Simulation summary

We ran r2SCAN+rVV10 on Y4Bi2N (I4/mmm) and found that its Y-4d N(E_F) per eV per Y atom is 1.09, its Bi-6s N(E_F) per eV per Bi atom is 0.012, its Bi-6p N(E_F) per eV per Bi atom is 0.11 and its N-2p N(E_F) per eV per N atom is 0.087.
When Rh3Fe5 (Im-3m, #229) is calculated with r²SCAN, the shear modulus G is 105 GPa, the Young's modulus E is 269 GPa, the Poisson's ratio ν is 0.29, the D_calc is 9.35 g cm⁻³, the bulk modulus B is 209 GPa and the universal anisotropy factor A_U is 0.22.
We ran r²SCAN on G-phase Ni16Mg6Ge7 and found that its colour parameter L* is 80, its CIE a* is 3, its b* value is 12 and its chroma C* is 12.
We ran r²SCAN on ZnYGe (P63/mmc, #194) and found that its bare conduction-electron plasma energy E_p is 2.69 eV, its minimum unscreened ħω_p over polarizations is 2.12 eV, its lowest plasmon energy is 14.75 eV, its solar absorptance of an opaque sample is 49 %, its fraction of daylight transmitted by a 10-nm-thick film is 21 % and its energy width ΔE of the hyperbolic window is 0.06 eV.